## amorphous oxide of indium, gallium and zinc, metal atomic ratio 3:2:1
hybrid DFT (HSE06) results
remark: a learned potential made the glass
conduction band minimum (CBM) composition, In part: 31 %
conduction band minimum (CBM) composition, Ga part: 11 %
conduction band minimum (CBM) composition, Zn part: 6 %
conduction band minimum (CBM) composition, O part: 52 %

## gas-phase dissociative ionization e⁻ + InCl3(thf) → InCl3 + THF⁺ + 2 e⁻, thf: tetrahydrofuran
B2GP-PLYP-D3(BJ)//ωB97X-D3(BJ) results
remark: not checked against measurements
thermodynamic threshold energy at 0 K: 10.57 eV